H-passivated Si(100)-2×1 surface made up of H–Si–Si–H dimers, band of the Si-H stretch of SiH bonded to three Si (one mode per cell) at the reacting site before the step Si-H* + HfCl4 → Si-Cl* + HfHCl3, 1.2 nm² per periodic cell / rev-vdW-DF2 / harmonic vibrational frequency 2081 cm⁻¹
clean Si0.25Ge0.75(001)-2×1, gain peak (mostly the antisymmetric Si-H stretch of SiH3 bonded to Si) in the infrared difference spectrum (after less before, reacting groups only, field normal to the surface, 20 cm-1 line width) of the step Si2H6(g) → Si2H5* + H* (at the two atoms of one dimer (bare Si and bare Si)), 2.5 nm² per periodic cell / r2SCAN+rVV10 (remark: the product may have lower forms) / harmonic vibrational frequency 2219 cm⁻¹
4H-SiC (P63mc), complex formed by silicon on the carbon site and the hydrogen interstitial, 4H polytype, charge +1, Cs symmetry, local vibrational mode: the highest of 3, mainly a stretch of Si-H / r2SCAN meta-GGA / harmonic frequency 2184 cm⁻¹ / harmonic wavenumber with deuterium substituted for the hydrogen atom of the defect 1572 cm⁻¹ / harmonic wavenumber for ²⁸Si → ³⁰Si substitution at a site 1.48 Å from the H atom of the defect 2182 cm⁻¹
gaseous Ir(NH2)⁺, quartet, cation of: amidoiridium / ωB97X-D3(BJ) / harmonic vibrational frequency of mode 1 of 6 (ascending order) 555 cm⁻¹ / harmonic vibrational frequency of mode 2 of 6 (ascending order) 734 cm⁻¹ / harmonic vibrational frequency of mode 3 of 6 (ascending order) 828 cm⁻¹ / harmonic vibrational frequency of mode 4 of 6 (ascending order) 1589 cm⁻¹ / harmonic vibrational frequency of mode 5 of 6 (ascending order) 3505 cm⁻¹ / harmonic vibrational frequency of mode 6 of 6 (ascending order) 3615 cm⁻¹
hydroxylated (0001) surface of α-Al2O3 at a bridging OH coverage of 15.3 nm⁻², band of the bend of OH bonded to two Al (mixed with the symmetric N-C stretch of CH3 bonded to N; rock of CH3 bonded to N; the higher in wavenumber of 2 such; 2 modes per cell) at the reacting site after the step O-H* + SiMe2(NMe2)2 → O-SiMe2(NMe2)* + HNMe2, 1.4 nm² per periodic cell / DFT (PBEsol) (remark: such values missed their lab check in r2SCAN+rVV10; the product may have lower forms) / harmonic band position averaged over modes with intensities as weights 1006 cm⁻¹
hexagonal GaN, complex formed by a nitrogen vacancy defect and the hydrogen interstitial, charge +2, C3v symmetry, local vibrational mode: the 2nd highest of 2 / PBEsol at r2SCAN's lattice (remark: the H fills the vacancy; may lie within the host's longitudinal optical band) / harmonic vibrational frequency (72-site supercell, single k-point) 728 cm⁻¹
wurtzite ZnO (P63mc), interstitial H next to interstitial H, charge 0, C3v symmetry, local vibrational mode: the 2nd highest of 3, mainly a rattling of the whole H2 molecule, 2-fold degenerate / HSE06 at r2SCAN's lattice / harmonic frequency 964 cm⁻¹
monoclinic ZrO2, complex formed by a nitrogen-on-oxygen substitution and the hydrogen interstitial, charge 0, at a 3-fold site of O, C1 symmetry, local vibrational mode: the 2nd highest of 2, a bend or wag of H across its bond to N / HSE06 at r2SCAN's lattice / harmonic frequency 903 cm⁻¹